crystal  symmetry  case  method  remark  result  experimental value
AgIr  R-3m, no. 166  -  DFT-PBE  -  mean atomic volume 15.8 Å^3/atom  -
TiPbSr₂O₆  P4mm, no. 99  -  DFT-PBEsol  -  mean atomic volume 14.1 Å^3/atom  -
Cd2BeSSe2  I-4m2  -  DFT-r2SCAN  without LO-TO splitting  highest optical phonon frequency at Γ 486 cm-1  -
ZrSe₂  Fm-3m, no. 225  -  DFT-PBEsol  doubtful  density of states within about 0.2 eV of the Fermi energy 0.523 states/eV per atom  -
Li2PbSnS5  P3m1  -  rSCAN  -  calculated band gap 0.00 eV  -
alpha-MoB₂  -  -  rVV10  doubtful: it includes the strain energy of another functional's geometry  formation energy -0.22 eV atom⁻¹  formation enthalpy = -96.3 kJ/mol (hexagonal, 298 K)
GaAl6BP8  P-42m  -  PET-OMAD-S (machine-learned potential)  -  bulk modulus B_0 89 GPa  -
In2Ga2P3As  Pmm2  -  DFT-PBEsol  -  longest Ga bond length in the first coordination shell 2.467 Å  -
WHf  P4/mmm, no. 123  -  PET-OMat-S (machine-learned potential)  -  mean atomic volume 18.7 Å^3/atom  -
Ru₂CaBaO₆  I-42m, no. 121  -  DFT-PBEsol  -  net magnetic moment μ 0.37 μB per atom  -
ThIr2Si2  P4/nmm  +3% biaxial strain in the (001) plane, other dimensions held  DFT-PBEsol  -  lowest zone-center optical phonon frequency (negative if imaginary) 66.87 cm-1  -
Sn₂CGe  Cm, no. 8  -  DFT-PBE  -  mean first-shell distance at the Sn site 2.281 Å  -
MoTi₃Si₃Ge  Pmm2, no. 25  (001) in-plane biaxial strain of -1.2%  DFT-PBEsol  -  density of states within about 0.2 eV of the Fermi energy 0.626 states/eV per atom; elastic strain energy 2.501 meV atom⁻¹; direction-averaged in-plane stress σ_ip (positive for tension) -1.870 GPa  -
L12 FePt3  Pm-3m  -  DFT (LDA)  not the ground state  density of states within about 0.2 eV of the Fermi energy 1.250 states/eV per atom; average v_F 2.850 10⁵ m/s; spin polarisation in the vicinity of the Fermi level -45.16 %; maximum site-projected spin moment 3.034 μ_B  ordered moment = 3.3 μB (Cu3Au type, for Fe, atomically ordered, neutron diffraction)
Ta₂ZrSi₆  C222, no. 21  -  DFT-PBE  -  formation energy -0.50 eV atom⁻¹  -
TaNbSi₂  Pmm2, no. 25  under uniaxial strain of -2% in the [001] direction  DFT-PBEsol  -  density of states within about 0.2 eV of the Fermi energy 0.382 states/eV per atom; average v_F 6.999 10⁵ m/s; elastic strain energy 3.350 meV atom⁻¹; tension-positive uniaxial stress -3.459 GPa  -
SnS2  Pa-3  -  DFT-PBEsol  -  mean atomic volume 20.8 Å^3/atom  -
RuCuAl4  P21/m  -  PET-MAD-S 1.6 (machine-learned potential)  -  mean atomic volume 16.1 Å^3/atom  -
ZnMgO₂  R3m, no. 160  (0001) plane strained biaxially by +2.4%, remaining dimensions unchanged  rigid-ion Morse (force field)  -  elastic strain energy 12.59 meV atom⁻¹; direction-averaged in-plane stress σ_ip (positive for tension) 6.696 GPa  -
TaW4Mo3  Cmmm  -  SCAN  -  calculated band gap 0.00 eV  -
TaSnTe4  -  sheet  LDA (VWN)  -  density of states within about 0.2 eV of the Fermi energy 0.338 states/eV per atom  -
GeSi₇  Amm2, no. 38  -  HSE06@PBE  -  calculated band gap 1.06 eV  -
double perovskite MoZnBa₂O₆  -  at a pressure of 4 GPa  DFT (LDA)  -  calculated minimum direct energy gap 2.319 eV  -
PbGeSi₁₄  P-42m, no. 111  (100) in-plane biaxial strain of -1%  DFT-PBEsol  -  elastic strain energy 1.959 meV atom⁻¹; direction-averaged in-plane stress σ_ip (positive for tension) -1.507 GPa  -